Simulation summary

Compound & Symmetry & Theory & Remark & Energy of formation [eV per atom] & experiment \\
\hline
monoclinic Cs4RhO4 & C2/m, monoclinic & mBEEF & doubtful: it includes the strain energy of another functional's geometry & -1.30 & - \\
monoclinic Pd3Si4 & C2/m, monoclinic & DFT (LDA) & doubtful: it includes the strain energy of another functional's geometry & -0.40 & - \\
tetragonal LaIrPtSi2 & P4/nmm, tetragonal & DFT-HSE06 & doubtful: it includes the strain energy of another functional's geometry & -1.28 & - \\
Na4C4P3N & Fmm2 & PET-OMat-S (machine-learned potential) & - & 0.37 & - \\
ferroelectric lithium niobate & - & mBEEF & - & -2.85 & formation enthalpy -1338 kJ/mol, or -2.774 eV/atom \\
tetragonal Ag12SiGeS2O16 & I-4m2, tetragonal & DFT-PBEsol & - & -0.87 & - \\
La2AsTe & Pmmn & PET-OMAD-S (machine-learned potential) & - & -1.45 & - \\
rhombohedral Na5HCl4 & R-3m, rhombohedral & DFT-PBEsol & - & -1.50 & - \\